DFT results

rev-vdW-DF2 predicts that CH3CH2CH2CH2 adsorbed on Si-terminated C54-TiSi2(111) (remark: this method missed its lab check) has a formation energy (reference species: CH₄(g), H₂(g)) of 1.99 eV.

r²SCAN+rVV10//rev-vdW-DF2 predicts that CH₃C(C)CH₃ on the mixed aluminum/cobalt-terminated CoAl (110) surface (remark: the same calculation in rev-vdW-DF2 missed its lab check; the slab's lower magnetic state isn't used) has a formation energy (reference species: CH₄(g), H₂(g)) of 2.97 eV.

RPBE//rev-vdW-DF2 predicts that CH adsorbed on the Mo/N-terminated (001) surface of β-Mo₂N (remark: the same calculation in rev-vdW-DF2 missed its lab check) has a formation energy (reference species: CH₄(g), H₂(g)) of 0.78 eV.

optB88-vdW//rev-vdW-DF2 gives PH adsorbed on Ru/Si-terminated CsCl-type RuSi(110) (remark: the same calculation in rev-vdW-DF2 missed its lab check) a formation energy (reference species: PH₃(g), H₂(g)) of -0.79 eV.